DFT results

Within r2SCAN, YGaN₂ in #115 (-0.5% axial strain in the [100] direction) is found to have an energy relative to the unstrained cell of 0.195 meV/atom and a uniaxial stress, positive in tension of -0.766 GPa.
2H-WSe₂ (under +3.6% shear between [112̄0] and [0001]) was studied in MACE-MPA-0+D3(BJ) (machine-learned potential), where its energy relative to the unstrained cell equals 1.447 meV/atom and its shear stress equals 0.600 GPa.
zinc-blende InN ((001) biaxial strain, ε = -1.6%) was studied in AM05, where its energy relative to the unstrained cell equals 3.405 meV/atom and its mean in-plane stress, positive in tension equals -2.184 GPa.
ZrSi₂C₃ in #44 ((100) biaxial strain, ε = -3.6%) was studied in PET-MAD-S 1.6 (machine-learned potential), where its energy relative to the unstrained cell equals 40.94 meV/atom and its mean in-plane stress, positive in tension equals -15.61 GPa.
CuO in #216 (-1.2% axial strain in the [110] direction) was studied in MACE-MPA-0 (machine-learned potential), where its energy relative to the unstrained cell equals 0.130 meV/atom and its uniaxial stress, positive in tension equals -0.327 GPa.
Within AM05, cubic diamond (C) (-1.5% axial strain along [110] at fixed cross-section) is found to have an energy relative to the unstrained cell of 4.985 meV/atom and a uniaxial stress, positive in tension of -18.70 GPa.
Within PBEsol, zinc-blende MgSe ((001) biaxial strain, ε = -1.6%) is found to have an energy relative to the unstrained cell of 1.823 meV/atom and a mean in-plane stress, positive in tension of -0.700 GPa.
CsRbAl₂S₄ in #5 (-3% axial strain along [010] at fixed cross-section) was studied in PBEsol, where its energy relative to the unstrained cell equals 2.169 meV/atom and its uniaxial stress, positive in tension equals -0.838 GPa.
Within r2SCAN, Li2TlAsI6 in R-3 (+1% uniaxial strain along [0001]) is found to have an energy relative to the unstrained cell of 0.143 meV/atom and a uniaxial stress, positive in tension of 0.120 GPa.
Within PET-OMat-S (machine-learned potential), Cs₂KNaOI₂ in #71 ((001) biaxial strain, ε = +2.4%) is found to have an energy relative to the unstrained cell of 4.574 meV/atom and a mean in-plane stress, positive in tension of 0.725 GPa.
Within MS-PBEl, InAlP₂ in #122 ((001) biaxial strain, ε = +1.5%) is found to have an energy relative to the unstrained cell of 3.420 meV/atom and a mean in-plane stress, positive in tension of 1.585 GPa.
rhombohedral ZnIn2S4 in R3m (+1.5% biaxial strain in the (0001) plane) was studied in r2SCAN+D3(BJ)-ATM, where its energy relative to the unstrained cell equals 4.082 meV/atom and its mean in-plane stress, positive in tension equals 1.873 GPa.